DFT results

* N2H4 adsorbed on Ru(10-15) precovered with 8.9 NH per nm², 1.35 nm² cell: rev-vdW-DF2 (remark: this method missed its lab check on clean surfaces) adsorption energy (negative if bound) -1.07 eV, change in adsorption energy from the clean surface (positive if weaker) 0.97 eV
* Rh(hfac)(CO)2 adsorbed on Rh(111) precovered with 15.9 Zn per nm², 1.57 nm² cell, hfac: hexafluoroacetylacetonate: RPBE//rev-vdW-DF2 (remark: the same calculation in rev-vdW-DF2 missed its lab check on clean surfaces) adsorption energy (negative if bound) 1.28 eV, change in adsorption energy from the clean surface (positive if weaker) 1.69 eV